formula & space group & functional & theoretical density [g/cm³] & energy above the lowest-energy combination of other phases [meV per atom] \\
\hline
tetragonal FeCoBi2O6 & I4mm & r2SCAN+U & 7.90 & 31 \\